DFT results

Task: estimate the transition-state theory on rev-vdW-DF2//r2SCAN+rVV10 (no better than guessing on published processes) result for the initial uptake of MoCl5 after the inhibitor p-toluidine (100 Pa; a layer with a one-molecule gap in each cell wherever it stays) on pristine Mo(110) compared with an amorphous Si₃N₄ surface carrying 4.3 NH₂ and 4.3 NH groups per nm² (precursor partial pressure 10 Pa) (remark: this method missed its lab check on sticking probabilities; first steps on ideal surfaces, not a film's selectivity; one patch of a glass that a learned potential made; the slab has a lower form; this approach missed its lab check on selectivity; uptake on Mo(110) may be too high; uptake on Si3N4 may be too high).
Answer: log10 of the uptake rate on Mo(110) over that on Si3N4 (250 °C) 0.0 and log10 of the uptake rate on Mo(110) over that on Si3N4 (400 °C) 0.5